non-crystalline In-Zn oxide of metal composition In:Zn = 1:2, In atom (bonded to 6 O; 3.08 Å from the defect) at interstitial H (charge -1; as H on metal; nearest metals Zn at 1.6 Å, In at 2.3 Å, In at 2.5 Å, Zn at 2.8 Å and In at 3.1 Å) / DFT (r2SCAN) (remark: such values missed their lab check, which had only other elements; a learned potential made the glass; the structure isn't a minimum in HSE06; usually not the lowest form at this charge; includes a lasting rearrangement of the glass) / quadrupole coupling C_Q of ¹¹⁵In -173 MHz / field-gradient asymmetry η 0.81
(110) surface of molybdenum carrying 5.4 Cl per nm² on the terrace, etch step *MoCl2 + *Cl → MoCl3(g) (the Mo is an adatom, and takes Cl from the terrace), 1.12 nm² cell / r2SCAN+rVV10 (remark: a structure isn't fully relaxed) / zero-point correction to the activation barrier -0.02 eV
MgY$_{2}$Ge$_{2}$ (space group P4/mbm, #127), r2SCAN structure / LAK + Boltzmann transport with a constant relaxation time (remark: the same calculation in r2SCAN missed its lab check on Hall coefficients for a constant mean free path) / ordinary weak-field Hall coefficient at 295 K (negative if electron-like) (field along a) -1.16 ×10⁻¹⁰ m³/C / ordinary weak-field Hall coefficient at 295 K (negative if electron-like) (field along c) 20.1 ×10⁻¹⁰ m³/C / ordinary weak-field Hall coefficient at 295 K (negative if electron-like) (averaged over directions) 5.91 ×10⁻¹⁰ m³/C
4H-SiC (space group P6₃mc) with 0.781% of the Si atoms replaced by As (3.8×10²⁰ cm⁻³), periodic array of neutral dopants, site beside 4 C (quasi-cubic), at the undoped r2SCAN lattice, site symmetry 3m, no spin-orbit coupling / TASK on r2SCAN geometries (remark: not checked against measurements; another form is close in energy, and other methods may prefer it) / shift of the valence band edge on doping (aligned at the host's cores) -0.013 eV / spectral weight kept by the valence band edge 100 % / share of the valence band edge on As 0.1 % / shift of the conduction band edge on doping (aligned at the host's cores) -0.041 eV / spectral weight kept by the conduction band edge 96 % / share of the conduction band edge on As 1.8 %